First-principles data

Within PBE0-D3(BJ), the gas-phase reaction Mo(thd)3 + H2 → MoH(thd)2 + Hthd (thd: 2,2,6,6-tetramethyl-3,5-heptanedionato) is found to have a modulus of the imaginary harmonic frequency of the transition structure of 791 1/cm, a breaking H-H bond length in the transition state of 0.960 Å, a length of the Mo-O bond being cleaved at the first-order saddle point of 3.376 Å, a transition-state O-H bond length (bond being formed) of 1.274 Å and a transition-state Mo-H bond length (bond being formed) of 1.837 Å.